Computed values

At the r²SCAN+rVV10 level, the reaction P=O + NH3 → P(NH2)-OH of one molecule with one P=O bond in phosphosilicate glass with one P to eight Si (modelled as Si32P4O74) (at one 1.45 Å bond picked for a low transition state, with the attacked P bonded to 4 O, and the double bond's O to 1 P, with the molecule beside it, before it reacts) (remark: the glass is a bond-switching model; other bonds change too) shows a distance from the attacked P to the double bond's O of 1.46 Å, a separation between the P under attack and the incoming molecule's N of 3.76 angstrom, a separation between the incoming molecule's N and the transferred H of 1.02 angstrom and a distance from the double bond's O to the transferred H of 3.27 Å.
At the r²SCAN+rVV10 level, the reaction P=O + H2O → P(OH)-OH of one molecule with one P=O bond in Si28B6P4O75 model of BPSG with three B and two P for every 14 Si (at one 1.45 Å bond picked for a low transition state, with the attacked P bonded to 4 O, and the double bond's O to 1 P, with the molecule beside it, before it reacts) (remark: the glass is a bond-switching model; other bonds change too) shows a distance from the attacked P to the double bond's O of 1.47 Å, a separation between the P under attack and the incoming molecule's O of 3.02 angstrom, a separation between the incoming molecule's O and the transferred H of 1.02 angstrom and a distance from the double bond's O to the transferred H of 1.50 Å.